First-principles data

HSE06 run on La₄Sc₃InO₁₂ (No. 2) (remark: doubtful: it includes the strain energy of another functional's geometry) finished: formation energy referenced to the Pnma phases of LaInO₃ and LaScO₃ = 0.469 meV atom⁻¹